Simulation summary

1. Nb2Mo4Co3Ru3 [Pmm2], 1:1 superlattice: MACE-MPA-0 (machine-learned potential) B_0 230 GPa
2. VPdAu [Pmmm], 1:1 superlattice: r2SCAN formation energy per atom -0.16 eV/atom
3. La4Pd4CuAg [Pmmm], 1:1 superlattice: r2SCAN mean atomic volume 23.9 Å3/atom
4. D019 Ti3Al: r2SCAN+SOC calculated E_g 0.00 eV; vs experiment: band gap 0 eV (metallic, no gap)
5. Ti3Nb3Si2 [P2_1/m], 2:2 superlattice: PBEsol mean atomic volume 15.8 Å3/atom
6. TlAgSe [P4/nmm]: r2SCAN median optical transition energy E_med 3.105 eV
7. PrFeGe3 [I4mm]: PBEsol net magnetization 0.34 μB/atom
8. K4Sn4As2SbP [Cm]: r2SCAN average distance from Sn to its 3 nearest neighbors 2.755 Å
9. Ti6TeS [C2/m], 2:2 superlattice: r2SCAN formation energy per atom -0.63 eV/atom
10. BaPdRuGe2 [I-4m2]: PBEsol calculated E_g 0.00 eV
11. W2Co5Ir5 [Pmmm], 1:1 superlattice: PBEsol average distance from Co to its 12 nearest neighbors 2.617 Å
12. LiNbO3-type ZnTiO3 [R3c]: BEEF-vdW formation energy per atom -2.40 eV/atom; vs experiment: ZnTiO3 (R-3): formation enthalpy -309.1 kcal/mol (298 K)
13. Zn2InGaP2O2 [Pm], 1:1 superlattice: revTPSS (remark: doubtful: it includes the strain energy of another functional's geometry) formation energy per atom -0.67 eV/atom
14. Ta6AlGa [C2/m], 2:2 superlattice: PBEsol mean atomic volume 17.0 Å3/atom
15. SrCaRh2O2 [P-4m2], 1:1 superlattice: PBEsol electronic DOS in a window of about ±0.4 eV centered on the Fermi energy 0.701 states/eV per atom
16. ScAlN2 [Pmc2_1]: HSE06+BSE median optical transition energy E_med 6.716 eV